First-principles data

Compound; Space group; Functional; Enthalpy of mixing ΔH_mix from the F4̄3m end members TaRuSb and NbRuSb [meV per atom]
tantalum niobium ruthenium antimonide TaNbRu₂Sb₂; P4̄m2; LDA; -1.056